First-principles data

Q: What does LAK on r2SCAN geometries give for an O atom (bonded to 1 In and 2 Ga; 2.57 Å from the defect) at an O vacancy holding one H (charge -1; as H on metal; the missing O was bonded to 1 In, 1 Ga and 2 Zn; nearest metals Ga at 1.7 Å, Zn at 2.0 Å, Zn at 2.4 Å, In at 3.1 Å and Ga at 3.2 Å) in am-InGaZnO4 (remark: such values missed their lab check; a learned potential made the glass; it may ionize in a larger cell; metals trap two of the electrons, and in HSE06 such forms are almost never as stable as charge +1)?
A: The ¹⁷O quadrupole coupling C_Q (eQV_zz/h) is 4.00 MHz.